Simulation summary

| compound | space group | case | method | lowest zone-center optical phonon frequency (negative if imaginary) [cm^-1] |
|---|---|---|---|---|
| cadmoselite (CdSe) | - | - | DFT (PBE) | 35.12 |
| BeCl₂ | P3₁21, #152 | - | DFT (PBE) | 50.41 |
| beta-GaN | - | +0.8% strain applied along the [001] axis | revPBE+D3 | 572.6 |
| Heusler LiPd₂Ge | Fm3̄m, #225 | - | PET-OMAD-S (machine-learned potential) | 132.5 |
| Sc₈InGaAl₂N₁₂ | P1̄, #2 | (001)-plane biaxial strain: -1.5% | DFT (PBE) | 126.4 |
| Na2CdGeO4 | Pmm2 | - | DFT (PBEsol) | -292.7 |
| GeSiO4 | P21 | -1.5% biaxial strain in the (001) plane | PET-OMat-S (machine-learned potential) | 77.34 |
| ZrSi | Cmmm, #65 | - | DFT (PBEsol) | 111.1 |